DFT results

According to harmonic transition-state theory on rev-vdW-DF2, the reaction MoH2(cyclo[C(CH2CH2)CHCHCHCH])(EtCp)* → MoH2(EtCp)* + cyclo[C(CH2CH2)CHCHCHCH]* on Mo(110) (remark: this method missed its lab check on barriers) has a log10 k_fwd (s⁻¹) at 200 °C of 10.3, a log10 k_fwd (s⁻¹) at 300 °C of 10.8, a log10 k_fwd (s⁻¹) at 400 °C of 11.2 and a log10 of the reverse rate coefficient in s⁻¹ per surface site at 300 °C, for unit coverages of the reacting species of 6.7.
At the harmonic transition-state theory on optB88-vdW//rev-vdW-DF2 level, CCHCHCHCHCO(a) → CHCHCHCHC(a) + CO(a) on the rhodium (111) surface (remark: the same calculation in rev-vdW-DF2 missed its lab check on barriers) shows a log10 k_fwd (s⁻¹) at 200 °C of 6.0, a log10 k_fwd (s⁻¹) at 300 °C of 7.4, a log10 k_fwd (s⁻¹) at 400 °C of 8.4 and a log10 of the reverse rate coefficient in s⁻¹ per surface site at 300 °C, for unit coverages of the reacting species of 0.0.